## BaMgIr (P4/nmm)
r²SCAN results
interband ε2 (3 eV): 12
interband ε2 (5 eV): 3.2

## LaCuAsO (P4/nmm)
r²SCAN results
interband ε2 (3 eV): 6.4
interband ε2 (5 eV): 6.1